Computed values

Q: What does r2SCAN+D3(BJ) give for a sheet of HfSSe [Cm] (2 layers) (remark: doubtful)?
A: The electron effective mass is 0.42 m_0.

Q: What does PBE give for Fe substituting for Ga in a sheet of GaS (substituted fraction x = 1/18)?
A: The largest on-site spin moment is 3.362 Bohr magnetons.

Task: estimate the PBEsol result for a slab cut parallel to the (001) plane of Ag (t ≈ 10 Å, outermost Ag atoms replaced with Fe).
Answer: DOS within ~0.2 eV of E$_{F}$ 1.134 states/eV per atom, spin polarization P close to the Fermi level -74.38 % and largest on-site spin moment 3.036 Bohr magnetons

Task: estimate the r2SCAN+rVV10 result for a two-dimensional (2D) nanosheet of TaSnSe$_{4}$ [P2/m, #10] (layer number N = 1).
Answer: vacuum work function 5.4 eV

Task: estimate the rev-vdW-DF2 result for ordered Y$_{2}$Mg$_{0.5}$Zn$_{0.5}$S$_{4}$ [F$\bar{4}$3m, #216].
Answer: Y$_{2}$ZnS$_{4}$–Y$_{2}$MgS$_{4}$ mixing energy (Fd$\bar{3}$m endmembers as reference) 1.240 meV atom⁻¹

Q: What does PBEsol give for ordered Mg$_{0.25}$Cd$_{0.75}$S$_{0.5}$Se$_{0.5}$ [Cm, #8]?
A: The shortest interatomic distance is 2.481 angstrom.

Task: estimate the PET-OMAD-S (machine-learned potential) result for a neutral Ta interstitial in Hf3TaSe7Te [P3m1] (36-atom cell, from the pure elements) (remark: doubtful: it includes the strain energy of another functional's geometry).
Answer: E$_{f}$ 1.2 eV

Q: What does PBE give for Mo$_{2}$WO$_{9}$ [Cmmm, #65]?
A: The average volume per atom is 15 Å³/atom.

Q: What does PBEsol give for a slab cut parallel to the (0001) plane of Ni (with a thickness of about 10 Å)?
A: The net magnetic moment μ is 0.7 μ_B/atom.

Q: What does PBE give for a (100)-oriented PtCu$_{2}$ surface [C2/m, #12] (11.9 Å thick)?
A: The average nearest-neighbor distance ⟨d$_{NN}$⟩ is 2.576 angstrom, the film thickness measured between the outermost atomic centers is 10.44 angstrom and the shortest interatomic distance is 2.541 angstrom.

Q: What does PBE give for I substituting for Te (next to 1 Cd and 3 Hg) in HgCd$_{2}$STe$_{2}$ [P3m1, #156] (substituted fraction x = 1/8) (remark: doubtful)?
A: The energy of substitution is 0.0 eV.

Q: What does HSE06@PBE give for a (001)-oriented orthorhombic SrSnO$_{3}$ surface [Pnma, #62] (5.8 Å thick)?
A: The calculated E$_{gap}$ is 3.5 eV.
Experimentally, bulk SrSnO3 (Pnma) has a band gap of 4.16 eV.

Task: estimate the PBE0@PBE result for a two-dimensional (2D) nanosheet of ordered Sb$_{2}$Se$_{0.5}$S$_{2.5}$ [Cm, #8] (layer number N = 1).
Answer: calculated E$_{gap}$ 1.8 eV

Task: estimate the PET-MAD-S 1.6 (machine-learned potential) result for a (001)-oriented TiN surface (4.2 Å thick).
Answer: surface energy 1.5 J m⁻²

Q: What does PBE give for a sheet of NbWSe4 [C2/m] (1 layer) (remark: doubtful: it includes the strain energy of another functional's geometry)?
A: The formation energy from the elements is -0.7 eV atom⁻¹.

Q: What does PBEsol give for Bi substituting for Si in A15 Mo$_{3}$Si (substituted fraction x = 1/8) (remark: doubtful: it includes the strain energy of another functional's geometry)?
A: The energy of substitution is 3.7 eV.